Simulation summary

The band of the rock of CH3 bonded to Si (mixed with the antisymmetric Si-C stretch of CH3 bonded to Si; the 2nd highest in wavenumber of 3 such; 2 modes per cell) at the reacting site before the step O-SiMe3* + AlMe3 → O-AlMe2* + SiMe4 (earlier: SiMe3(NMe2) binds at O-H and loses NMe2 as HNMe2) on hydroxylated α-cristobalite SiO₂(101) (single silanols, 4.9 OH/nm²) (1.6 nm² cell) was studied in PBEsol (remark: not checked against measurements), where its infrared intensity (per cell, field normal to the surface) equals 0.2 km/mol.